{"compound": "reaction Ru(tmm)(CO)3* + O* → Ru(tmm)(CO)2* + CO2* on Ru(10-15)", "system": "tmm: trimethylenemethane", "method": "harmonic transition-state theory on optB88-vdW//rev-vdW-DF2", "remark": "the same calculation in rev-vdW-DF2 missed its lab check on barriers; the path may rise further; only an estimate, as no saddle converged", "log10(k_f/s⁻¹) at 200 °C, per site at unit coverages": 0.6, "log10(k_f/s⁻¹) at 300 °C, per site at unit coverages": 2.8, "log10(k_f/s⁻¹) at 400 °C, per site at unit coverages": 4.3, "common logarithm of the rate constant of the back reaction in s⁻¹ per site, at 300 °C and unit coverages": 3.6}
{"compound": "the reaction Mo(CH2CHCH2)* → Mo* + CH2CHCH2* on Mo(111)", "method": "harmonic transition-state theory on optB88-vdW//rev-vdW-DF2", "remark": "the same calculation in rev-vdW-DF2 missed its lab check on barriers", "log10(k_1/s⁻¹), forward step, T = 200 °C": 7.3, "log10(k_1/s⁻¹), forward step, T = 300 °C": 8.3, "log10(k_1/s⁻¹), forward step, T = 400 °C": 9.0, "common logarithm of the rate constant of the back reaction in s⁻¹ per site, at 300 °C and unit coverages": 9.9}